Calculated properties

At the r2SCAN level, ordered Hf2Sc0.5Ga0.5N (P-6m2) shows an atomic volume of 16 A^3/atom. According to r2SCAN, AlHgCuSe3 (Cm) has an atomic volume of 24 A^3/atom.